First-principles data

Within CCSD(T)//PBE0-D3(BJ), the gas-phase reaction Ge(dmap)2 → Ge(dmap) + dmap (dmap: 1-dimethylamino-2-propoxo) (remark: not checked against measurements) is found to have a BDE at 298 K of 412.9 kJ/mol. Within PBEsol + Landauer transport, the Σ17 (410)[001] symmetric tilt grain boundary in CsCl-type NiAl (remark: the same calculation in r2SCAN missed its lab check on pure metals' clean boundaries) is found to have a specific resistance of 0.587 fΩ m², a mean electron reflection probability of 37.0 % and a conductance per area from the Landauer formula of 0.6296 ×10¹⁵ S/m². Within HSE06-D3(BJ)//r2SCAN+rVV10, the reaction SiHCl(g) → SiHCl* (addition to dangling bonds; the Si atom bridges the two sites) at the two atoms of one dimer (bare Si and bare Si) on Si(001)-(2×1) with all other surface sites capped by H (periodic surface cell, 2.36 nm²) (remark: not checked against measurements) is found to have a reaction energy ΔE, separated reactants → product of -3.37 eV. Within r2SCAN-D4//ωB97X-D3(BJ), the gas-phase dissociative electron attachment e⁻ + MoO2(OMe)2 → MoO(OMe)2⁻ + O (remark: not checked against measurements) is found to have a reaction threshold energy from thermochemistry at 0 K of 6.01 eV. Within r2SCAN, diffusion of the Si vacancy along the coincidence interface of C54 TiSi2(001) with Ru(0001) (matched at 1:3 surface cells, rotated by 29.9°, Ru strained by 2% and 1.4%, with a the shortest axis and c the longest) (remark: this method missed its lab check; an idealized interface) is found to have a segregation energy referenced to the identical defect in bulk TiSi2 (negative values favor segregation) of -0.59 eV. Within RPBE, Ag at the coincidence interface of Cu(001) with TiN(001) (one solute atom per 0.83 nm², matched at 13:9 surface cells, rotated by 33.7°, TiN strained by 1.5% and 1.5%) (remark: the same calculation in r2SCAN missed its lab check; an idealized interface, with no sites tried inside the TiN) is found to have an effect of solute on work of separation, per solute atom, Rice-Wang (positive = cohesion-enhancing, negative = embrittling), Cu-side fracture surface carrying the solute of -0.35 eV. Within ωB97M-V//ωB97X-D3(BJ), the gas-phase dissociative electron attachment e⁻ + Nb(NtBu)Cl3 → NbCl3⁻ + NtBu (remark: not checked against measurements) is found to have a reaction threshold energy from thermochemistry at 0 K of 3.29 eV. Within PBEsol ΔSCF on r2SCAN+rVV10 geometries, an S atom (bonded to H and C, and to Si of the surface) of intact adsorbed PhSH on amorphous SiO2 after drying, with 1.4 free OH/nm² and exposed, strained Si centers (coverage = 0.69/nm2) (remark: its lab check passed, but had no case like this; one small patch, and a learned potential made the glass; the surface is metastable, as it has a lower form) is found to have a S 2p3/2 binding energy (referenced to the vacuum level of the adsorbate-free surface, calibrated to one measured line) of 170.81 eV. Within r2SCAN+rVV10, yttrium-doped Hf0.5Zr0.5O2 in the polar Pca2_1 phase, Y on 6.25% of cation sites with compensating V_O on 1.56% of O sites (-1% biaxially strained (001) film, disorder represented by a single Hf15Zr15Y2O63 SQS, concerted polarization flip along the tetragonal pathway) (remark: not checked against measurements) is found to have a polarisation switching barrier of 45.3 meV per formula unit, an energy difference between the reversed and initial states at fixed dopant positions of 17.4 meV per formula unit and a spontaneous polarization Ps (half the switched charge along c) of 51.4 μC/cm². Within PBEsol on r2SCAN+rVV10 geometries, F in place of O at the 180° domain wall on (100) in polar orthorhombic (Pca21) HfO2 (with the tetragonal pattern reversed and the polar layers in register, charge +1, defect at (0.25, 0.75, 0.25) of the non-polar parent's cell, 3-fold O site, one defect per 51 Å² of wall, wall moving with oxygen crossing the cation plane) (remark: not checked against measurements; the wall slides freely from some places; uncorrected for its images' field, which can attract the wall) is found to have an overall energy barrier for the domain wall to pass the defect, easier direction of 0.394 eV and a maximum cumulative energy rise as the domain wall passes the defect, harder direction of 0.396 eV. Within PBEsol on r2SCAN geometries, interstitial Cu at the I1 stacking fault on (0001) in hexagonal InN (P6_3mc) (charge state +1) (remark: not checked against measurements) is found to have a minimum segregation energy over sites in the planar fault, for the side of the polar fault on which the defect has the lower energy, negative if bound to the fault of -0.089 eV. An O-on-C substitution complexed with a Si vacancy in 4H-SiC (polytype 4H, defect charge -2, positions: Si (4-fold C coordination, 1.88-1.89 Å) and C (4-fold Si coordination, 1.88-1.90 Å)) was studied in r2SCAN (remark: such values missed their lab check), where its carbon 1s initial-state chemical shift in binding energy, referenced to the perfect lattice and averaged over the 2 atoms in the lower-valued of 2 distinct sets lying 2.6 Å from the centre of the defect equals -2.50 eV, its C 1s BE shift vs. defect-free bulk in the initial-state approximation (single atom 2.6 Å from the defect centre, higher-valued of 2 environments at this distance) equals -2.34 eV, its initial-state contribution to the C 1s XPS binding-energy shift from the pristine crystal, averaged over 2 atoms 3.6 Å from the defect centre equals -0.32 eV and its initial-state contribution to the C 1s XPS binding-energy shift from the pristine crystal, averaged over 2 atoms 3.7 Å from the defect centre equals -0.39 eV. gaseous GaMe2(nPr) (name: dimethyl(propyl)gallium) was studied in CCSD(T)//ωB97X-D3(BJ) (remark: not checked against measurements; the ion is at best metastable), where its EA (adiabatic) equals -0.06 eV and its vertical photodetachment energy of the anion equals 0.70 eV. Within r2SCAN+rVV10, Hf(OMe)4 adsorbed on hydroxylated anatase TiO2(001), with 4.7 terminal OH per nm² (molecularly adsorbed at 0.78 per nm²) (remark: the real surface's reconstruction is left out) is found to have an adsorption-induced deformation energy of the surface of 2.89 eV, an E(adsorbate in adsorbed geometry) − E(relaxed free adsorbate) of 2.63 eV, an interaction energy between the deformed adsorbate and the deformed surface of -8.31 eV and a change in nonlocal dispersion energy on adsorption of -0.92 eV. Within binary-encounter-Bethe (BEB) theory on Hartree-Fock orbitals with an ωB97M-V threshold, gaseous ScCl2Br (name: bromodichloroscandium) (remark: not checked against measurements; Hartree-Fock's electronic state may differ from DFT's) is found to have a maximum total electron-impact ionization cross section of 13.0 Å² and an electron energy at the peak of the ionisation cross section of 68 eV. the wet-etch step in which aqueous F⁻ breaks the Si-N bond of the SiCN cluster model Si(OH)3-NHSi(CH3)3 (microsolvated by 3 extra waters, 1 mol/L etchant, associative route) was studied in B3LYP-D4/C-PCM (remark: this method missed its lab check; ωB97M-V's Si-N barriers are far below those from measured etch rates), where its ΔG at 25 °C from the lower to the upper of the two points defining the ωB97M-V barrier equals 82.0 kJ/mol. a free pair of neutral yttrium and mercury atoms (lowest electronic state obtained, classical binary collision, repulsive part of the potential only, energy in the centre-of-mass frame) was studied in scalar-relativistic PBE0 (remark: not checked against measurements), where its elastic momentum-transfer cross section Qm at 100 eV equals 5.42 Å², its elastic momentum-transfer cross section Qm at 300 eV equals 3.47 Å², its elastic momentum-transfer cross section Qm at 1000 eV equals 2.01 Å² and its elastic momentum-transfer cross section Qm at 3000 eV equals 1.11 Å². decomposition of surface-bound SiHOC(CH3)(CHC(CH3)(O)) to adsorbed acetylacetonate and adsorbed SiH on iridium (211) (acac: acetylacetonate) was studied in rev-vdW-DF2, where its oxygen-silicon distance in the activated complex (bond being broken) equals 2.16 Å, its imaginary frequency of the transition state (magnitude, rigid slab) equals 196 1/cm, its net atomic Bader charges summed over the adsorbate in the transition state equals 0.44 e and its ΔZPE‡ (forward) equals -0.05 eV. An O atom (bonded to 2 In and 2 Zn; 3.55 Å from the defect) at interstitial H (charge -1; as a hydroxyl; nearest metals Ga at 2.2 Å, Ga at 2.5 Å, Ga at 2.7 Å, Zn at 2.8 Å and In at 3.0 Å) in amorphous InGaZnO4 was studied in HSE06 on r2SCAN geometries (remark: such values missed their lab check; a learned potential made the glass; metals trap two of the electrons, and in HSE06 such forms are almost never as stable as charge +1; includes a lasting rearrangement of the glass), where its NQCC C_Q for ¹⁷O equals 1.77 MHz. The ligand transfer F* + Hhfac → hfac* + HF, which hands hfac to the added Zr atom (originally bonded to 6 F) on β-ZrF4(100) with one extra ZrF4 unit (1.54 nm^2 surface supercell) was studied in r2SCAN+rVV10 (remark: not checked against measurements), where its E_ads before reaction (negative = bound) equals -1.20 eV, its energy change of reaction, separated reactants to products after desorption equals -0.54 eV and its final-state energy before desorption, relative to the separated reactants equals -0.19 eV. Within CCSD(T)//ωB97X-D3(BJ), the gas-phase EI fragmentation SbClBr + e⁻ → [SbCl]⁺ + Br + 2e⁻ (remark: not checked against measurements) is found to have a reaction threshold energy from thermochemistry at 0 K of 10.98 eV. S substituting for Ni at the coincidence interface of NiAl(110) with Ta-terminated WC-type TaN(0001) (interfacial solute density of one atom per 1.51 nm², 13:20 surface cells in coincidence at 16.1°, TaN side strained by 1.5% and -0.6%) was studied in RPBE (remark: the same calculation in r2SCAN missed its lab check; an idealized interface, with no sites tried inside the TaN; the conductor would break within itself first), where its solute-induced change in the work of separation per solute atom in the Rice-Wang model, solute on the NiAl side after fracture (negative = embrittling) equals -1.20 eV. Within PBEsol, wurtzite AlN with 8.33% of the anions replaced by P (relaxed lattice, Al48P4N44 simulation cell, single ferroelectric domain) (remark: not checked against measurements) is found to have an e33 piezoelectric coefficient of 1.60 C m⁻², an e31 piezoelectric coefficient of -0.53 C m⁻², an e15 piezoelectric coefficient of -0.31 C m⁻² and an effective e31 of a clamped film of -1.00 C m⁻². Within LAK ΔSCF on r2SCAN geometries, an O atom (neighbours Ga at 1.87 Å (which has 4 O), Ga at 1.92 Å (4 O), Ga at 1.92 Å (4 O); 2.65 Å from the defect) at an O vacancy holding one H (charge +1; as H on metal; the missing O was bonded to 2 In and 2 Ga; nearest metals Ga at 2.1 Å, In at 2.2 Å, In at 2.2 Å, Ga at 2.4 Å and In at 3.5 Å) in amorphous indium gallium zinc oxide with an atomic ratio of In:Ga:Zn = 3:2:1 (remark: not checked against measurements; a learned potential made the glass; without the cell's charged background, about 0.2 eV higher per unit of positive charge) is found to have an oxygen 1s core-level binding energy minus its mean value in the film without defects of 1.17 eV. [Al(C4H4O4)(H2O)5]⁺ in aqueous solution (octahedral, singlet, ligand bound by 1 carboxyl O; ligand, in any protonation state: succinate) was studied in B3LYP-D4/C-PCM with no outer waters, where its max. harmonic vib. freq. equals 3804 1/cm. Within ωB97M-V//ωB97X-D3(BJ), the gas-phase dissociation Pt(CO)2(CNMe) → Pt(CO)2 + CNMe (CNMe: methyl isocyanide) (remark: not checked against measurements) is found to have a ΔE_diss(0 K) of 1.13 eV. The band of the bend of OH bonded to two Hf (the lower in wavenumber of 2 such; 3 modes per cell) on hydroxylated m-HfO2(-111) (2.3 terminal OH and 2.3 μ-OH per nm²) (supercell cross-section 1.3 nm²) was studied in r2SCAN+rVV10 (remark: such values missed their lab check in r2SCAN+rVV10), where its harmonic freq. (intensity-weighted avg.) equals 944 1/cm and its harmonic frequency ω of the deuterated analog (D for H) equals 689 1/cm. Within B3LYP-D4/C-PCM, the intermediate in the aqueous cleavage of the Si-H bond of Si(SiH3)2F-H (a cluster model of silicon) by OH⁻ (3 further explicit waters, etchant at 1 mol/L, associative path; at this point: adduct) is found to have a silicon–hydrogen separation along the bond to the leaving group of 1.484 Å, a Si–O bond distance (new bond) of 1.798 Å and an angle between the newly bound group and the leaving group at the reaction center of 90 °. Within CCSD(T)//ωB97X-D3(BJ), the gas-phase dissociative electron attachment e⁻ + B(SiMe3)Cl2 → BCl2 + SiMe3⁻ (remark: not checked against measurements) is found to have a reaction threshold energy from thermochemistry at 0 K of 2.95 eV. MoOI3(a) → MoOI2(a) + I(a) on the Mo(110) surface with a preadsorbed silicon density of 14.3 atoms/nm² (cell cross-section 1.12 nm^2) was studied in r2SCAN+rVV10//rev-vdW-DF2 (remark: this method puts whole depositions too far uphill; the surface itself rearranges), where its ΔrE for separately adsorbed species equals -0.10 eV. Within ωB97M-V/C-PCM//B3LYP-D4 with no outer waters, the reaction [Fe(H2O)6]³⁺ + S2O3²⁻ ⇌ [Fe(S2O3)(H2O)5]⁺ + H2O in aqueous solution (ligand, in any protonation state: thiosulfate) (remark: the same calculation in ωB97M-V/SMD missed its lab check) is found to have a base-10 logarithm of the binding constant K at 25 °C of 26.8. the gas-phase oxidative addition Ru(C2H5)Cp(CO) + SiH4 → RuH(C2H5)(SiH3)Cp(CO) was studied in ωB97M-V//ωB97X-D3(BJ) (remark: this method missed its lab check on activation energies; part of the path wasn't followed, so the barrier may be higher), where its activation enthalpy at 298 K relative to the separated reactants on the singlet surface equals 47.0 kJ/mol.